Computed values

With B3LYP-D4/C-PCM, we obtain for aqueous-phase Si(OSiH3)2(SiH3)-OSiH3 (pre-attack state, target bond denoted by the dash) a Si-O distance (bond to the leaving group) of 1.635 Å. With B3LYP-D4/C-PCM, we obtain for transition state 2 for aqueous-phase rupture of the Si–O bond by H₂O with H3PO4 assistance in a Si(OSiH3)3-OH cluster representing SiO2 (3 further explicit waters, etchant at 1 mol/L, associative path; at this point: Si-O breaks) a Si-O distance (bond to the leaving group) of 2.296 Å and a magnitude of the imaginary frequency of 85 cm-1.